First-principles data

Formula & Case & Theory & Remark & net Ru growth per cycle at 300 °C [atoms/nm²] & net Ru growth per cycle at 400 °C [atoms/nm²] \\
\hline
thermal ALD of Ru on Ru(0001) from Ru3(CO)12, then O2, then H2 & doses: 10 Pa for 2 s then 100 Pa for 10 s then 100 Pa for 10 s, with 5 s purges & a mean-field microkinetic model on optB88-vdW//rev-vdW-DF2 (worse than guessing on published processes) & this model missed its lab check; the model has no sink for the precursor's carbon, so any that stays limits growth; unlimited, CVD-like growth from an endless supply of gas, with solid C favoured & 250000 & 140000 \\